When GaHO2 (phase not stated) is measured, the density is 5.23 g/cm³ (orthorhombic). At the r²SCAN+rVV10 level, GaHO₂ (R3m) shows a density of 4.89 g/cm³ and an energy above competing phases of 31 meV/atom.
According to r²SCAN+rVV10, Tl2MgHfS4 (I-42m) has a mean electron effective mass of 0.35 electron masses.